Calculated properties

* fcc Ni: r²SCAN+rVV10//rev-vdW-DF2 (remark: only collinear orders in a small cell were searched) total magnetic moment per formula unit 0.75 Bohr magnetons, largest local moment 0.75 Bohr magnetons [measured: ordered moment 0.6 μB (fcc, for Ni, 0 K, neutron diffraction)]
* RhO2 (P42/mnm): r²SCAN+rVV10//rev-vdW-DF2 (remark: open d shells are described poorly without a U; only collinear orders in a small cell were searched) total magnetic moment per formula unit 0.73 Bohr magnetons, largest local moment 0.40 Bohr magnetons
* gamma′-NNi4: optB88-vdW//rev-vdW-DF2 (remark: only collinear orders in a small cell were searched) total magnetic moment per formula unit 1.32 Bohr magnetons, largest local moment 0.63 Bohr magnetons